DFT-HSE06 gives Al2BInP4 (space group P3m1) a calculated widest band gap in the vicinity of the Fermi level of 0.746 eV and a calculated E_LUMO − E_HOMO of 0.746 eV.
PBE+D3(BJ) predicts that the (100) surface of rutile SnO2 (space group P42/mnm) (9.7 Å film) has an E_vac − E_CBM of 6.9 eV. Experimentally, SnO2 (P42/mnm) has an electron affinity of 4.8 eV.
DFT-PBEsol predicts that carbon at the nitrogen position (CN) (site 2 of 2) in β-tin nitride (space group P63/m) (1/16 substitution) has a net spin magnetization integrated over the cell of 1 μB and a largest on-site spin moment of 0.371 μB.
DFT (LDA) predicts that tellurium at the selenium position (TeSe) in In2SSe (space group P-6m2) (1/8 substitution) (remark: doubtful: it includes the strain energy of another functional's geometry) has a substitutional energy of 0.6 eV.
DFT (LDA) predicts that copper at the magnesium position (CuMg) in wurtzite-derived magnesium germanium nitride (1/8 substitution) has a substitutional energy of 3.9 eV.
DFT-PBE gives a neutral oxygen vacancy defect (VO) (site 2 of 2) in GeO4Si (space group C2221) (relative to the pure elements, supercell of 24 atoms) an energy of formation of 3.9 eV.
DFT-PBEsol gives a neutral In-on-As antisite (next to 2 Ga and 2 In) in In2GaAsSb2 (space group Pm) (24-atom cell, from the pure elements) (remark: doubtful: it includes the strain energy of another functional's geometry) an energy of formation of 1.3 eV.
DFT-r2SCAN predicts that C4NbZr3(11-20) (space group R-3m) (6.6 Å thick) has a N(E) within ~0.2 eV of E_F of 0.336 states/eV per atom.
DFT (LDA) predicts that SC16 aluminum arsenide(0 0 1) (13.9 Å thick) has an ionisation energy of 5.5 eV. As measured, AlAs (F-43m) has an ionisation energy of 6 eV.
SevenNet-l3i5 (machine-learned potential) predicts that AlGaInO6Sc (space group R3) has a heat of formation of -2.4 eV/atom.
DFT-r2SCAN predicts that Hf2N6NbTi3 (space group C2/m) has a N(E) within ~0.4 eV of E_F of 0.405 states/eV per atom.
PBE0@PBE predicts that a neutral Se vacancy (site 2 of 2) in Cd2SSe (space group P3m1) (32-atom cell) has a calculated widest band gap in the vicinity of the Fermi level of 2.200 eV and a calculated E_LUMO − E_HOMO of 2.200 eV.
DFT-PBE gives MgPbSSe(11-20) (space group R3m) (6.0 Å thick) (remark: doubtful: it includes the strain energy of another functional's geometry) a surface energy per unit area of 0.5 J m-2.
PBE+D3(BJ) predicts that arsenic at the tellurium position (AsTe) in tetradymite-type Sb2SeTe2 (space group R-3m) (1/14 substitution) (remark: doubtful) has a substitutional energy of 0.7 eV.
optB88-vdW gives a sheet of TaTe2 (space group P63/mmc) (1 layer) (remark: doubtful: it includes the strain energy of another functional's geometry) a heat of formation of -0.2 eV/atom.
DFT-PBEsol gives a neutral O vacancy (site 1 of 5) in SiO2 (space group C2) (24-atom cell) a mean outward relaxation of the nearest neighbours around the defect of -0.157 Å and a largest atomic shift in the host crystal of 0.281 Å.
vdW-DF-C09 gives arsenic at the sulfur position (As_S) (next to 3 V) in S2ScSe2V (space group P3m1) (1/8 substitution) a N(E) within ~0.4 eV of E_F of 0.526 states/eV per atom.
BLYP predicts that C2NbTa (space group P4/mmm) has a N(E) within ~0.4 eV of E_F of 0.349 states/eV per atom.
MACE-MPA-0+D3(BJ) (machine-learned potential) gives hafnium germanate(1 0 0) (space group Cmmm) (16.5 Å thick) a surface energy per unit area of 1.1 J m-2.
DFT-r2SCAN predicts that the (100) surface of InGa2As3 (space group I-4m2) (6.2 Å film) has an ionisation energy of 5.1 eV.
GLLB-SC predicts that Zn3STe2 (space group I-4m2) has an electron band mass of 0.12 m0.
DFT-PBE predicts that the (111) surface of L12 Pt3Mn (space group Pm-3m) (6.8 Å film) has a N(E) within ~0.2 eV of E_F of 1.078 states/eV per atom, a spin polarization ratio near the Fermi energy of -6.01 % and a largest on-site spin moment of 4.059 μB.
DFT-PBEsol predicts that CoMn(1 1 0) (space group Pm-3m) (9.9 Å thick) has a workfunction of 4.8 eV.
DFT-PBEsol predicts that Al3As5In2 (space group Cm) has a lattice parameter along the a axis of 7.154 Å, a lattice constant b of 4.131 Å and a lattice parameter c of 17.04 Å.